Simulation summary

formula, symmetry, method, formation energy [eV per atom], observed
rhombohedral Cd2ZnTeO6, "R3, #146", r²SCAN+rVV10, -1.41, -
orthorhombic Li2Al, "Cmcm, #63", DFT (r2SCAN), -0.14, -
orthorhombic ScGeAsS2, "Pmn21, #31", DFT (r2SCAN), -1.15, -
triclinic GaSb(PO4)2, "P1, #1", DFT (r2SCAN), -2.14, -
Rb2Rh4P3, I4/mmm, DFT (r2SCAN), -0.73, -
orthorhombic GeAsSe, "Amm2, #38", r²SCAN+rVV10, -0.12, -
La5Pt2, C2/c, DFT (PBEsol), -0.67, -
trigonal Nb2S2BrCl, "P3m1, #156", vdW-DF-cx, -1.22, -
rhombohedral In2SbP, "R3m, #160", rev-vdW-DF2, -0.08, -
cubic Rb2NaInI6, "Fm-3m, #225", r²SCAN+rVV10, -1.19, -
half-Heusler YNiBi, "F-43m, #216", DFT (r2SCAN), -0.76, -
hexagonal BaLaAgCl6, "P-6, #174", DFT (PBEsol), -2.08, -
tetragonal BaMg2PbSn, "P4/nmm, #129", r²SCAN+rVV10, -0.56, -
trigonal Tl3(BH4)Cl2, "P3m1, #156", vdW-DF-cx, -0.43, -
cubic CsXeF7, "P213, #198", DFT (r2SCAN), -1.31, -
trigonal Lu2O2S, "P-3m1, #164", DFT (r2SCAN), -3.44, -
cubic ZrNi2Zn, "Fm-3m, #225", DFT (r2SCAN), -0.39, -
trigonal Cs2TeO3, "P321, #150", DFT (r2SCAN), -1.61, -
orthorhombic LaAcO2Te, "Cmcm, #63", hybrid DFT (HSE06), -3.16, -
Ba2BiTaO6, I4/m, DFT (r2SCAN), -2.77, -
half-Heusler LiCdSb, -, DFT (r2SCAN), -0.48, -
cubic Fe2CuGe, "F-43m, #216", DFT (r2SCAN), 0.07, -
orthorhombic Ga2S3, "Imm2, #44", DFT (PBEsol), -0.68, Ga2S3 (Cc): formation enthalpy = -122.8 kcal/mol (298 K)
SrSi2B2O8, Pnma, r²SCAN+rVV10, -3.04, -